[DFT (r2SCAN)] H interface diffusion at the Rh(111) ∥ TaN(0001) CSL interface (WC-type TaN, Ta termination), matched at 16:13 surface cells, rotated by 13.9°, TaN strained by 1.5% and 1.5% (remark: this method missed its lab check; an idealized interface): segregation energy referenced to the solute's lowest-energy site in bulk Rh (negative values favor segregation) = -0.49 eV